First-principles data

supported Rh6 cluster on the bare (10-10) facet of ZnO in the wurtzite (B4) structure, lowest form found, unreacted with the surface | rev-vdW-DF2 (remark: the same calculation in r2SCAN+rVV10 missed its lab check; the intact adatom is only metastable; rests on an intact structure that is metastable against reacting with the surface) | average adatom–adatom binding energy per atom of the cluster, isolated-adatom reference (positive = attractive) 1.68 eV | dissociation energy for loss of one atom as an isolated adatom 2.14 eV
Nb_5 on α-Al2O3(0001) with 15.3 μ-OH per nm² (hydroxylated surface), lowest form found, unreacted with the surface | PBEsol (remark: the same calculation in r2SCAN+rVV10 missed its lab check; rests on an intact structure that is metastable against reacting with the surface) | average adatom–adatom binding energy per atom of the cluster, isolated-adatom reference (positive = attractive) 3.50 eV | formation energy per atom relative to the bulk metal 2.76 eV | dissociation energy into adsorbed 3-atom and 2-atom clusters 5.18 eV
cluster of 2 cobalt atoms on a silanized, (101)-oriented α-cristobalite SiO2 substrate with 2.4 trimethylsilyloxy and 2.4 OH groups per square nanometre, lowest form found, unreacted with the surface | PBEsol (remark: the same calculation in r2SCAN+rVV10 missed its lab check; may include a change of the surface itself; an atom lies within the surface; rests on an intact structure that is metastable against reacting with the surface) | average adatom–adatom binding energy per atom of the cluster, isolated-adatom reference (positive = attractive) 1.48 eV | dissociation energy for loss of one atom as an isolated adatom 2.96 eV
Zn_6/(2×1)-O/W(110) (θ_O = 0.5 ML, O at 3-fold hollow sites), lowest form found, unreacted with the surface | PBEsol (remark: the same calculation in r2SCAN+rVV10 missed its lab check; a larger cell may hold a lower, longer shape; the flat form isn't level) | average adatom–adatom binding energy per atom of the cluster, isolated-adatom reference (positive = attractive) 0.19 eV | dissociation energy for loss of one atom as an isolated adatom 0.26 eV | formation energy per atom relative to the bulk metal 0.31 eV | cohesive energy per atom of the adsorbed cluster, including its bonding to the surface, vs. free atoms (positive = bound) 1.27 eV | dissociation energy into adsorbed 4-atom and 2-atom clusters 0.33 eV | dissociation energy into adsorbed 3-atom and 3-atom clusters -0.20 eV
Pt_6/ML-MoSe2 (ML = monolayer), lowest form found, unreacted with the surface | rev-vdW-DF2 (remark: the same calculation in r2SCAN+rVV10 missed its lab check) | average adatom–adatom binding energy per atom of the cluster, isolated-adatom reference (positive = attractive) 1.04 eV | formation energy per atom relative to the bulk metal 1.92 eV | dissociation energy into adsorbed 4-atom and 2-atom clusters 2.54 eV | dissociation energy into adsorbed 3-atom and 3-atom clusters 2.76 eV
adsorbed Mn cluster of size n = 4 on Mo(110), lowest form found, unreacted with the surface | RPBE (remark: the same calculation in r2SCAN+rVV10 missed its lab check) | average adatom–adatom binding energy per atom of the cluster, isolated-adatom reference (positive = attractive) 0.24 eV | dissociation energy for loss of one atom as an isolated adatom 0.41 eV | cohesive energy per atom of the adsorbed cluster, including its bonding to the surface, vs. free atoms (positive = bound) 3.09 eV | dissociation energy into adsorbed 2-atom and 2-atom clusters 0.53 eV
Bi_2 cluster on the clean NiAl(110) surface, lowest form found, unreacted with the surface | r2SCAN+rVV10 (remark: this method missed its lab check) | average adatom–adatom binding energy per atom of the cluster, isolated-adatom reference (positive = attractive) 0.10 eV | dissociation energy for loss of one atom as an isolated adatom 0.20 eV | cohesive energy per atom of the adsorbed cluster, including its bonding to the surface, vs. free atoms (positive = bound) 3.46 eV
Nb_4 cluster on the clean ZrN(100) surface, lowest form found, unreacted with the surface | PBEsol (remark: the same calculation in r2SCAN+rVV10 missed its lab check) | average adatom–adatom binding energy per atom of the cluster, isolated-adatom reference (positive = attractive) 1.76 eV | dissociation energy for loss of one atom as an isolated adatom 3.32 eV | formation energy per atom relative to the bulk metal 1.39 eV | dissociation energy into adsorbed 2-atom and 2-atom clusters 2.44 eV